Simulation summary

r2SCAN+rVV10 gives the band of the O-H stretch of hydrogen-bonded OH bonded to two Hf (3 modes per cell) at the reacting site before the step O-H* + HfI4 → O-HfI3* + HI on hydroxylated (1̄11)-oriented monoclinic HfO₂ surface with 2.3 × 10¹⁴ terminal and 2.3 × 10¹⁴ bridging OH per cm² (cell area 1.3 nm²) an average interatomic distance in the bonds that stretch of 0.997 Å, a k∥ (Cartesian, interatomic, along the bond) of 34.0 eV/Å² and a H-bond length d(H···O) of 1.73 Å.
ωB97M-V//ωB97X-D3(BJ) gives the reaction AlFCl₂(g) + e⁻ → AlCl₂⁻(g) + F(g) (remark: not checked against measurements) a 0 K thermochemical threshold energy of 4.19 eV.
PBEsol on HSE06 geometries predicts that an O vacancy with added H (charge 0; spin moment 1 μB; 1.1 Å into the Si from the interface; nearest its centre are Si at 1.6 Å, H at 1.6 Å and Si at 1.7 Å) in a stack of atomistic model 2 of SiO₂ on the (001) surface of silicon (remark: atoms' shifts narrowly missed their lab check; one small model of the interface; the passivant doesn't stay bonded at the defect) has a defect-induced initial-state ΔEB(Si 2p) for one atom at a distance of 1.6 Å from the defect center of -0.63 eV, a defect-induced initial-state ΔEB(Si 2p) for one atom at a distance of 1.7 Å from the defect center of -0.44 eV, a defect-induced initial-state ΔEB(O 1s) for one atom at a distance of 2.4 Å from the defect center of 0.12 eV, a defect-induced initial-state ΔEB(Si 2p) for one atom at a distance of 2.5 Å from the defect center of -0.48 eV, a defect-induced initial-state ΔEB(Si 2p) for one atom at a distance of 2.8 Å from the defect center of 0.07 eV and a defect-induced initial-state ΔEB(Si 2p) for one atom at a distance of 3.0 Å from the defect center of -0.21 eV.
r²SCAN predicts that vacancy-compensated antipolar Pbca-ZrO₂ (3.12 cation% Y, 3.12 cation% Sc, 1.56% of O sites vacant) (fully relaxed, single Zr₃₀YScO₆₃ SQS) (remark: not checked against measurements) has a ΔE relative to the polar Pca2_1 phase of -6.1 meV per formula unit.
B2GP-PLYP-D3(BJ)//ωB97X-D3(BJ) gives the gas-phase ion-pair formation e⁻ + FeCpEt(CO) → FeCpEt⁻ + CO⁺ + e⁻ (remark: not checked against measurements; the double hybrid and the other functionals disagree; a ground state's spin is unsure; spin-contaminated; an electronic state is unsure) a 0 K thermochemical threshold energy of 15.67 eV.
LAK on r2SCAN geometries predicts that an O atom (bonded to 4 Zn; 3.87 Å from the defect) at interstitial H (charge -1; as a hydroxyl; nearest metals Zn at 2.4 Å, Ga at 2.5 Å, Zn at 3.0 Å, In at 3.2 Å and Ga at 3.3 Å) in In-Ga-Zn oxide (amorphous, 4:2:3 metal atomic ratio) (remark: such values missed their lab check; a learned potential made the glass; it may ionize in a larger cell; metals trap two of the electrons, and in HSE06 such forms are almost never as stable as charge +1; includes a lasting rearrangement of the glass) has a ¹⁷O quadrupolar coupling constant C_Q of 1.50 MHz.
r2SCAN+rVV10 predicts that fluorinated monoclinic-phase ZrO₂(1̄11) in a rearranged configuration carrying F, with O atoms replaced at an areal density of 3.0 nm⁻², each by 2 F (1.33 nm² surface cell) (remark: a rebuilt layer, which a real surface needn't reach; from a provisional projection) has an avg. F-Zr ICOHP (added F bonded to 3 Zr, ≥1 of them over 0.6 Å above it) of -2.36 eV and an average ICOBI(F–Zr) (added F bound to 3 Zr, one or more of which sit over 0.6 Å above it) of 0.25.
HSE gives indium-doped ZrO₂ in the polar Pca2_1 phase, In on 6.25% of cation sites with compensating V_O on 1.56% of O sites (fully relaxed, single Zr₃₀In₂O₆₃ SQS) (remark: not checked against measurements) an isotropic aggregate bulk modulus, (KV + KR)/2 of 205 GPa and a G_VRH of 100 GPa.
RPBE//rev-vdW-DF2 gives the reaction Rh(acac)(CO)* → Rh(CO)* + acac* on Al/Rh-terminated RhAl(110) (acac: acetylacetonate) an ETS − EIS, with the adsorbed reactant as initial state of 0.43 eV.
r2SCAN-D4/SMD//B3LYP-D4 gives Si–Ge hydrolysis (cluster: Si(GeH₃)(OH)₂-GeH₃, model for: SiGe, reagent and solvent: water) (associative route in pure H₂O, 3 explicit waters in addition to the reactants) (remark: this method missed its lab check) a Gibbs free energy of association of the separated reactants into the reactant complex at 25 °C of 5.0 kJ/mol, a Gibbs free energy of the first intermediate (adduct) relative to the separated reactants at 25 °C of 58.7 kJ/mol, a Gibbs free energy of TS2 (Si–Ge bond cleavage) relative to the separated reactants at 25 °C of 65.4 kJ/mol, a ΔG(separated reactants → Int2) at 25 °C, with the bond cleaved and a new substituent on the central atom of 42.9 kJ/mol and a Gibbs free energy change from the separated reactants to the product complex at 25 °C of -76.9 kJ/mol.
LAK on r2SCAN geometries predicts that an O atom (bonded to 1 In and 2 Ga; 3.41 Å from the defect) at an O vacancy (charge +2; the missing O was bonded to 1 In, 1 Ga and 2 Zn; nearest metals Zn at 1.9 Å, Ga at 2.0 Å, In at 2.0 Å, Zn at 2.7 Å and Zn at 3.7 Å) in In-Ga-Zn oxide (amorphous, 2:1:1 metal atomic ratio) (remark: such values missed their lab check; a learned potential made the glass; includes a lasting rearrangement of the glass) has a ¹⁷O quadrupolar coupling constant C_Q of 5.54 MHz.
rev-vdW-DF2 predicts that AlH(N(CH3)3) adsorbed on Ir(111) (remark: a bond is so stretched that an adsorbate may be little more than its pieces) has a q_ads (Bader) of 1.82 e, a work function change upon adsorption at one adsorbate per 1.03 nm² of -2.61 eV and a highest-frequency harmonic mode of the adsorbate of 3041 cm⁻¹.
PBE0-D3(BJ) gives gaseous Al2Me6 a molecular dipole moment of 0.18 D, a HOMO eigenvalue of -7.48 eV, a calculated HOMO–LUMO gap of 7.07 eV, an E_ZPE of 566.7 kJ/mol, an absolute entropy at 298 K (standard state) of 510 J/(mol K) and a harmonic frequency of the strongest IR band of 717 cm⁻¹.
PBE0-D3(BJ)//ωB97X-D3(BJ) predicts that electron-induced dipolar dissociation (DD) of an isolated Sn(OAc) molecule into Sn⁺ and [OAc]⁻ (remark: not checked against measurements) has a 0 K thermochemical threshold energy of 8.04 eV.
r2SCAN on HSE06 geometries gives Co on In's site in bixbyite In2O3 [Ia-3] (charge 0, spin 2, on the In site with 6 O at a mean 2.18 Å, about S6 symmetry, nucleus: Co with 6 O at 2.06 to 2.08 Å, part of the defect and with the most spin) (remark: not checked against measurements) an e²Qq/h (⁵⁹Co) of -158 MHz.
ωB97M-V//ωB97X-D3(BJ) gives the gas-phase dissociation Ru(allyl)(CO) → Ru(CO) + allyl (remark: not checked against measurements) an energy required to break the bond at T = 0 K of 2.85 eV.
r2SCAN+rVV10 predicts that the Ruddlesden-Popper phase Sr₂TiO₄ with 1 Zr substituted for Ti in a cell of 4 formula units (sp. gr. P4/m, zero applied stress) (remark: not checked against measurements) has an average Sr bond length of 2.665 Å, a shortest Sr–X bond (X = any bonded atom) of 2.441 Å, an effective number of nearest neighbors around Sr of 8.2, a max. Sr displacement from ideal site of 0.12 Å, an average Zr bond length of 2.063 Å and a shortest Zr–X bond (X = any bonded atom) of 2.041 Å.
HSE06 ΔSCF predicts that an O atom (bonded to 2 Zr at 2.10 to 2.20 Å and 2 Hf at 2.28 to 2.42 Å; 2.1 Å from the defect's centre; 2.5 Å into the orthorhombic Hf0.5Zr0.5O2 from the interface) at an O vacancy (charge +2; 3.0 Å into the orthorhombic Hf0.5Zr0.5O2 from the interface) in a stack of o-phase Hf₀.₅Zr₀.₅O₂(100) on an amorphous SiO₂ layer (remark: atoms' shifts narrowly missed their lab check; one small model of the interface; the alloy is an ordered stand-in) has an O 1s chemical shift relative to the same atom in the absence of the defect of 0.42 eV.
r2SCAN-D4//ωB97X-D3(BJ) gives the gas-phase dissociative ionization e⁻ + Rh(hfac)(CO) → Rh(CO)⁺ + hfac + 2 e⁻ (hfac: hexafluoroacetylacetonato) (remark: not checked against measurements) a 0 K thermochemical threshold energy of 11.86 eV.
r²SCAN gives an additional zinc atom in the amorphous Ta₂O₅ matrix (charge state +2, averaged over cells) (remark: a learned potential made the glass) a Q_Bader(Zn) at the saddle point of the migration path of 1.36 e, a net spin moment at the migration saddle point of 0 μ_B, a nearest-neighbor distance of Zn at the transition state of migration of 1.94 Å and a strain energy of the amorphous host at the migration saddle point of 2.18 eV.
r2SCAN-D4//ωB97X-D3(BJ) predicts that gaseous MoO2S (name: dioxosulfidomolybdenum) (remark: not checked against measurements) has an ionisation energy (vertical) of 9.75 eV, an AIE of 9.48 eV, a vertical electron affinity of 3.06 eV, an adiabatic electron affinity (EA_a) of 3.29 eV and an E(neutral) − E(anion) at the anion's equilibrium geometry of 3.64 eV.
transition-state theory on r2SCAN+rVV10 gives the reaction Hf(OiPr)4 → C12H27HfO4* + H* (by C-H scission; Hf(OiPr)4 = tetraisopropoxohafnium) at a full inhibitor layer of aniline (bound by aniline → C6H6N* + ½ H2; 5.4 per nm²), less one molecule per cell, on bare Cu(111) slab (1.48 nm² periodic slab, gas held at 10 Pa) (remark: not checked against measurements; assumes that the H is carried off; with estimated vibrations) a log10 of the net turnover frequency in s⁻¹ at 150 °C, neglecting competing reactions of -12.5, a log10 of the net turnover frequency in s⁻¹ at 250 °C, neglecting competing reactions of -10.9 and a log10 of the net turnover frequency in s⁻¹ at 350 °C, neglecting competing reactions of -9.8.
DD-PBE0 gives Cl_O in a-InGaZnO₄ (cooling rate 270 K/ps) (n-type limit (EF at the CBM), chemical potentials set by ½Cl₂ and ½O₂, original first shell of the O site: Ga at 1.82 Å, In at 2.14 and 2.32 Å) (remark: a learned potential made the glass; not checked against measurements; one site in one model; includes a lasting rearrangement of the glass) a defect formation energy E^f[X^q] for q = +1 of 1.85 eV and a defect formation energy E^f[X^q] for q = -1 of 2.01 eV.
DD-PBE0 on HSE06 geometries predicts that a Zr atom occupying an Al lattice site (Zr(Al)) in alpha-aluminum(III) oxide (charge 0, spin 1/2, about C1 symmetry, nucleus: Al with 6 O at 1.80 to 2.00 Å, 3.25 Å from the atom with the most spin) has a ²⁷Al quadrupolar coupling constant of -4.54 MHz and an integrated spin magnetization in the atom's Voronoi volume of 0.006 electrons.
r2SCAN+rVV10 predicts that the band of the Ge-H stretch of GeH bonded to three Ge (2 modes per cell) at the reacting site after the step Ge-H* + MoO2Cl2 → Ge-MoO2Cl* + HCl on Ge(100)-(2×1), with one H on each dimer atom (1.3 nm² cell) (remark: not checked against measurements; this method's intensities are noisy on Si and Ge, and weak ones by twofold or more; the product may have lower forms) has an IR intensity per cell with the field normal to the surface of 27 km/mol.
r2SCAN on r2SCAN+rVV10 geometries predicts that a surface Ta atom (bonded to 5 N, and to Cl of the adsorbate; 0.5 Å below the adsorbate-free surface's top heavy atom) beside reacted HCl (split into Cl (on Ta) and H (on Ta)) on bare cubic TaN(100), distorted (coverage 0.65 per nm²) (remark: the thin slab distorts; the surface is metastable, as it has a lower form; other products may be lower) has a ground-state Bader charge of Ta of 2.05 e and a Q_Bader of Ta (final state, incl. core-hole charge) of 1.54 e.
r2SCAN+rVV10//rev-vdW-DF2 predicts that a cyclo[CCH₂CHCHCHCHCH₂CH] adsorbate on Al-terminated CuAl₂(001) in the θ phase (remark: the same calculation in rev-vdW-DF2 missed its lab check) has an E_form using CH₄ gas and H₂ gas as references of 9.39 eV.
DFT-LDA gives a (001) superlattice of rock-salt MgO and BeO (5 and 1 cation planes in turn, stress-free, space group Pmc21, pseudocubic axes a ≤ b) (remark: the same calculation in PBEsol on the r2SCAN+rVV10 structure missed its lab check; functionals give different space groups) an ion-clamped dielectric constant in the a direction of 3.13, an electronic dielectric constant ε∞ along b of 3.13 and an ε∞ along c of 3.17.
HSE predicts that Chevrel-phase Mo₆NaSe₈ (r2SCAN lattice parameters and atomic positions) has a ballistic-limit conductance per cross-sectional area, current crossing the (0001) plane of 0.125 ×10¹⁵ S/m², a ballistic-limit conductance per cross-sectional area, current crossing the (101̄0) plane of 0.168 ×10¹⁵ S/m², a ballistic-limit conductance per cross-sectional area, current crossing the (112̄0) plane of 0.163 ×10¹⁵ S/m² and a ballistic-limit conductance per cross-sectional area, current crossing the (101̄1) plane of 0.141 ×10¹⁵ S/m².
r2SCAN+rVV10 predicts that interstitial C at the coincidence interface of NiAl(110) with two sheets of graphene (most stable interstitial site, one solute atom per 1.04 nm², matched at 9:20 surface cells, rotated by 30°, graphene strained by 0.8% and -1.2%) (remark: not checked against measurements; an idealized interface, with no sites tried inside the graphene) has a segregation energy from the NiAl lattice interior, interstitial reference site (negative = stable segregation) of -2.17 eV.
r2SCAN+rVV10 predicts that the reaction Al-N + H2 → Al-H + H-N of one molecule with one Al-N bond in non-crystalline AlN (one site picked for a low TS, d(Al–N) = 2.09 Å, CN(attacked Al) = 4 N, CN(leaving N) = 4 Al, ∠Al–N–Al = 107°, 107°, 130° to the bond) (remark: a learned potential made the glass; other bonds change too; the molecule falls apart with no barrier) has a ΔZPE of reaction (vs. free molecule + bare glass) of 0.25 eV.
B2GP-PLYP-D3(BJ)//ωB97X-D3(BJ) gives gaseous Nb(NEt2)2⁻ (triplet, anion of: bis(diethylamido)niobium) (remark: spin-contaminated) a ΔE_elec (quintet − triplet) of 0.19 eV.